- water interstitial (H2O or 2 OH) in a-InGaZnO4 (low density, 4.75 g cm⁻³), at a site beside a void where it rests at charge 0 as two hydroxyls, with O bonded to Zn at 2.08 Å, Zn at 2.13 Å, Zn at 2.16 Å, and O bonded to Zn at 1.99 Å, In at 2.12 Å, Fermi level at the conduction band minimum, against water vapour: HSE06 (remark: a learned potential made the glass; not checked against measurements, and a related check on crystals missed; without dispersion; one site in one model) charged-state formation energy (q = 0) -2.33 eV
- Rh adatom on the (331) surface of fcc Rh, unreconstructed surface: RPBE (remark: not checked against measurements) formation energy, with the bulk as the reference state 0.47 eV
- amorphous indium gallium zinc oxide (In:Ga:Zn = 4:1:1 in atomic ratio) with interstitial hydrogen, site mean, EF set to the CBM, μ = ½E(H2): HSE06 (relaxed in HSE06) (remark: a learned potential made the glass; not checked against measurements; some of its traps are shallow in r2SCAN, and may ionise in a larger cell) charged-state formation energy (q = -1) 0.77 eV
- F on O's site in amorphous Ga-Zn oxide (Ga:Zn = 1:5), mean over sites, Fermi level at the conduction band minimum, against ½F2 and ½O2: DD-PBE0 (remark: a learned potential made the glass; not checked against measurements; some of its traps are shallow in r2SCAN, and may ionise in a larger cell) charged-state formation energy (q = -1) -0.19 eV
- CHCHCHCC adsorbed on Si-terminated NbSi2(10-12): r2SCAN+rVV10//rev-vdW-DF2 (remark: the same calculation in rev-vdW-DF2 missed its lab check) formation energy (reference species: CH4(g), H2(g)) 5.74 eV
- F on O's site in amorphous In-Ga-Zn oxide (In:Ga:Zn = 5:1:3), at an O site originally bonded to Ga at 1.92 Å, Zn at 2.14 Å, In at 2.26 Å, In at 2.28 Å, Fermi level at the conduction band minimum, against ½F2 and ½O2: HSE06 (remark: a learned potential made the glass; not checked against measurements; one site in one model) charged-state formation energy (q = +1) -0.71 eV, charged-state formation energy (q = -1) 0.79 eV
- adsorbed Si2 on Ru(10-15): RPBE//rev-vdW-DF2 (remark: the same calculation in rev-vdW-DF2 missed its lab check; an adsorbate's atoms are at most weakly bonded to each other) formation energy (reference species: SiH4(g), H2(g)) -3.67 eV
- SiCH2CHCH2 on Ni-terminated delta-Ni2Si(100) (axes b < a < c): r2SCAN+rVV10//rev-vdW-DF2 (remark: the same calculation in rev-vdW-DF2 missed its lab check) formation energy relative to CH4(g), SiH4(g) and H2(g) 1.30 eV
- an O vacancy holding one H in amorphous In-Ga oxide (In:Ga = 1:5), mean over 11 sites with 3 Ga around the site, Fermi level at the conduction band minimum, against ½O2 and ½H2: HSE06 (remark: a learned potential made the glass; not checked against measurements) charged-state formation energy (q = +1) 3.76 eV
- amorphous indium zinc oxide (2:1 In:Zn) with one O replaced by N, replacing O that was bonded to In at 2.05, 2.10, 2.20 and 2.34 Å, Fermi energy at the conduction band edge, with respect to ½N2 and ½O2: HISS (remark: a learned potential made the glass; not checked against measurements, and a related check on crystals missed; a single hole may be bound too weakly; one site in one model) charged-state formation energy (q = 0) 5.28 eV
- VN (P-6m2), neutral N vacancy: RPBE on r2SCAN geometries (remark: not checked against measurements) formation energy referenced to N2 2.97 eV
- adsorbed CHCCH on Ir(111): optB88-vdW//rev-vdW-DF2 (remark: the same calculation in rev-vdW-DF2 missed its lab check) formation energy (reference species: CH4(g), H2(g)) 3.17 eV
- Co(tmeda)Cl adsorbed on Co/Si-terminated CoSi(100) precovered with 15.4 Si per nm², 1.56 nm² cell, tmeda: tetramethylethylenediamine: rev-vdW-DF2 (remark: this method missed its lab check on clean surfaces; the surface itself rearranges; an adsorbed state may be short-lived; the layer is metastable) E_f [Co(s)/CH4(g)/NH3(g)/HCl(g)/H2(g) references] 3.15 eV
- Ru(CO)* on mixed Ru/Si-terminated RuSi(110) (CsCl structure): rev-vdW-DF2 (remark: this method missed its lab check) formation energy relative to Ru(s), CH4(g), H2O(g) and H2(g) 2.59 eV
- atomic H adsorbed on Mo(321) precovered with 16.2 Si per nm², 1.11 nm² cell: r2SCAN+rVV10//rev-vdW-DF2 (remark: the same calculation in rev-vdW-DF2 missed its lab check on clean surfaces) reaction energy of formation from gaseous H2 -0.30 eV, adsorption energy penalty vs. the clean surface (positive = weaker binding) 0.60 eV
- SiH3SiH2 adspecies on the Si termination of CoSi2(111): optB88-vdW//rev-vdW-DF2 (remark: the same calculation in rev-vdW-DF2 missed its lab check; a bond is so stretched that an adsorbate may be little more than its pieces) formation energy (reference species: SiH4(g), H2(g)) -1.04 eV